Computed values

| formula | space group | case | theory | remark | result |
|---|---|---|---|---|---|
| FeBaNaO3 | Cmce | - | PBE+U | - | atomic volume 18 Å³/atom |
| MoWS2Se2 | P3m1 | - | GFN1-xTB (tight binding) | - | atomic volume 18 Å³/atom |
| TiSe2 | - | two-dimensional structure, biaxially strained in plane by +1.5% | GGA-PBE | - | near-Fermi-level density of states (DOS, window half-width ≈ 0.2 eV) 0.268 states/eV per atom |
| BAlN2 | P3m1 | - | MACE-MPA-0 (machine-learned potential) | - | atomic volume 8 Å³/atom |
| Hg2SnSe2Te | P3m1 | - | GGA-PBEsol | - | theoretical bandgap energy 0.0 eV |
| Nb4Ta3N7 | C2/m | pressure: 6 GPa | PET-OMAD-S (machine-learned potential) | - | atomic volume 10 Å³/atom |
| HfZrSe4 | P-3m1 | +2.25% biaxial strain in the (0001) plane, other dimensions held | PBE+D3(BJ) | - | average distance from each atom to its closest neighbor 2.695 Å; min. Zr–1NN distance 2.702 Å; longest center-to-vertex distance in the Zr coordination polyhedron 2.702 Å |
| Sn2TaBa3O9 | P4/mmm | - | SevenNet-0 (machine-learned potential) | - | bulk modulus 113 GPa |
| HgPbCs2Br6 | P4/mmm | pressure: 1.5 GPa | PET-OMat-S (machine-learned potential) | - | atomic volume 38 Å³/atom |
| SnPb3S4 | P4/mmm | (110) biaxial strain, ε∥ = +2.4%, ε⊥ = 0 | LDA | - | E_strained − E_unstrained 13.59 meV atom⁻¹; average in-plane normal stress (+ tensile, − compressive) 3.562 GPa |
| Sn3Ge4Si3 | Cm | - | MACE-MPA-0 (machine-learned potential) | - | formation energy per atom 0.1 eV atom⁻¹ |
| Sr2AgInO4 | P4/mmm | on the lattice of Ba2AgInO4 | GGA-PBE | without LO-TO splitting | maximum zone-center phonon frequency (no LO-TO splitting) 637 cm^-1 |